wurtzite MgTe (P63mc), on the r2SCAN+rVV10 structure
functional: mTASK
calculated band-gap energy: 5.3 eV
expt.: band gap = 3.49 eV (β, wurtzite, direct)